{"formula": "amorphous 4:1:1 indium-gallium-zinc oxide", "case": "O atom (bonded to 2 In and 1 Ga; to 3 In and 1 Ga without the defect; 2.64 Å from the defect) at interstitial H (charge -1; as H on metal; nearest metals In at 1.9 Å, In at 2.0 Å, Ga at 2.8 Å, In at 3.0 Å and In at 3.1 Å)", "xc": "LAK on r2SCAN geometries", "remark": "such values missed their lab check; a learned potential made the glass; usually not the lowest form at this charge", "oxygen-17 quadrupolar coupling C_Q [MHz]": 4.06}
{"formula": "amorphous InGaZnO4 of low density (5.24 g/cm³)", "case": "O atom (bonded to 2 In and 1 Ga; 3.67 Å from the defect) at an O vacancy holding one H (charge +1; as H on metal; the missing O was bonded to 2 Ga and 1 Zn; nearest metals Ga at 1.7 Å, Zn at 1.8 Å, Ga at 2.8 Å, Zn at 3.4 Å and Ga at 3.7 Å)", "xc": "r2SCAN", "remark": "such values missed their lab check; a learned potential made the glass; the structure isn't a minimum in HSE06; includes a lasting rearrangement of the glass", "oxygen-17 quadrupolar coupling C_Q [MHz]": 4.96, "electric field gradient asymmetry parameter": 0.41}
{"formula": "amorphous In2O3", "case": "O atom (bonded to 3 In; 3.06 Å from the defect) at an O vacancy (charge +2; the missing O was bonded to 3 In; nearest metals In at 2.5 Å, In at 2.9 Å, In at 3.2 Å, In at 3.6 Å and In at 3.8 Å)", "xc": "LAK on r2SCAN geometries", "remark": "such values missed their lab check; a learned potential made the glass; includes a lasting rearrangement of the glass", "oxygen-17 quadrupolar coupling C_Q [MHz]": -4.18}
{"formula": "amorphous 3:1:2 indium-gallium-zinc oxide", "case": "O atom (bonded to 2 In, 1 Ga and 1 Zn; 2.98 Å from the defect) at interstitial H (charge +1; as a hydroxyl; nearest metals In at 2.6 Å, In at 2.7 Å, Ga at 2.9 Å, In at 3.0 Å and Ga at 3.1 Å)", "xc": "r2SCAN", "remark": "such values missed their lab check; a learned potential made the glass", "oxygen-17 quadrupolar coupling C_Q [MHz]": -2.64, "electric field gradient asymmetry parameter": 0.17}
{"formula": "non-crystalline In-Zn oxide of metal composition In:Zn = 1:1", "case": "O atom (bonded to 3 In; to 4 In without the defect; 2.74 Å from the defect) at an O vacancy holding two H (charge 0; as two H on metals; the missing O was bonded to 4 In; nearest metals In at 2.1 Å, In at 2.1 Å, In at 2.3 Å, In at 2.5 Å and In at 3.5 Å)", "xc": "r2SCAN", "remark": "such values missed their lab check; a learned potential made the glass; includes a lasting rearrangement of the glass", "oxygen-17 quadrupolar coupling C_Q [MHz]": 4.84, "electric field gradient asymmetry parameter": 0.32}
{"formula": "Ga2O3 in the amorphous state", "case": "O atom (bonded to 3 Ga; 2.59 Å from the defect) at an O vacancy holding two H (charge 0; as two H on metals; the missing O was bonded to 3 Ga; nearest metals Ga at 1.6 Å, Ga at 1.8 Å, Ga at 2.7 Å, Ga at 2.8 Å and Ga at 3.4 Å)", "xc": "r2SCAN", "remark": "such values missed their lab check; a learned potential made the glass", "oxygen-17 quadrupolar coupling C_Q [MHz]": 6.61, "electric field gradient asymmetry parameter": 0.42}
{"formula": "amorphous 5:1:6 indium-gallium-zinc oxide", "case": "O atom (bonded to 1 In, 1 Ga and 2 Zn; 3.17 Å from the defect) at an O vacancy holding one H (charge +1; as H on metal; the missing O was bonded to 1 In, 1 Ga and 2 Zn; nearest metals Zn at 1.9 Å, In at 2.0 Å, Ga at 2.9 Å, Zn at 3.5 Å and Zn at 3.6 Å)", "xc": "r2SCAN", "remark": "such values missed their lab check; a learned potential made the glass; includes a lasting rearrangement of the glass", "oxygen-17 quadrupolar coupling C_Q [MHz]": 2.77, "electric field gradient asymmetry parameter": 0.89}
{"formula": "amorphous 2:3:1 indium-gallium-zinc oxide", "case": "O atom (bonded to 2 In, 1 Ga and 1 Zn; 3.21 Å from the defect) at an O vacancy holding one H (charge -1; as H on metal; the missing O was bonded to 1 In and 2 Ga; nearest metals Ga at 2.0 Å, In at 2.1 Å, Ga at 2.2 Å, Ga at 2.6 Å and Ga at 3.4 Å)", "xc": "LAK on r2SCAN geometries", "remark": "such values missed their lab check; a learned potential made the glass; it may ionize in a larger cell; metals trap two of the electrons, and in HSE06 such forms are almost never as stable as charge +1", "oxygen-17 quadrupolar coupling C_Q [MHz]": -3.28}